{"compound": "reaction NH* → H* + N* on Mo/N-terminated β-Mo2N(001)", "method": "rev-vdW-DF2", "remark": "not checked against measurements", "surface reaction energy ΔE, each adsorbate in its own cell [eV]": -0.07}
{"compound": "hydroxylated α-cristobalite SiO2(101) with 4.9 single silanols per nm²", "system": "reaction O-H* + BCl3 → O-BCl2* + HCl (first ligand exchange), slab model with a 1.63 nm² lateral cell", "method": "ωB97M-V//r2SCAN+rVV10 with a CCSD(T) cluster correction", "remark": "not checked against measurements; other bonds change too", "reaction energy from separated reactants to separated products [eV]": -0.69, "energy of reaction from isolated reactants to adsorbed products, before any product desorbs [eV]": -1.05, "energy cost of desorbing the gaseous product from the surface [eV]": 0.36}